Q: What does LAK give for cubic MgGe₂TeO₆ [Fm3̄m]?
A: The average electron effective mass is 0.36 m0.

Q: What does r²SCAN+D3(BJ) give for ZnSn3O4 [P4mm]?
A: The average electron effective mass is 0.50 m0.

Task: estimate the mBJ result for rock salt RbH [Fm3̄m].
Answer: average electron effective mass 0.60 m0

Task: estimate the PBE result for cubic Li₃SrGaTe₄ (lithium strontium gallium telluride) [P4̄3m].
Answer: average electron effective mass 0.27 m0

Task: estimate the LDA (VWN) result for a sheet of LaYGeI2.
Answer: average electron effective mass 0.24 m0

Task: estimate the PBEsol result for orthorhombic LiMnRhO₄ (lithium manganese rhodium oxide) [Imma].
Answer: average electron effective mass 1.22 m0

Q: What does r2SCAN give for Y2InN3 [P-3m1]?
A: The average electron effective mass is 0.44 m0.

Task: estimate the PBEsol result for Al4AsSb3 [Cm] (remark: doubtful).
Answer: average electron effective mass 0.11 m0